Computed values

Compound  Symmetry  System  Method  Remark  Result
LaPd7  Fm-3m  neutral antisite Pd on the La sublattice (PdLa), 32-atom host supercell  HSE06 hybrid DFT  doubtful  density of states N(E) averaged over approximately EF ± 0.4 eV 0.855 states/eV per atom
ZrV3Mo2N6  P3m1  -  GGA-PBEsol  -  density of states N(E) averaged over approximately EF ± 0.4 eV 0.498 states/eV per atom; G_VRH 219.0 GPa; E_VRH 538.9 GPa; elastic stiffness constant C11 552.5 GPa; elastic stiffness constant C12 175.1 GPa; elastic stiffness constant C13 209.2 GPa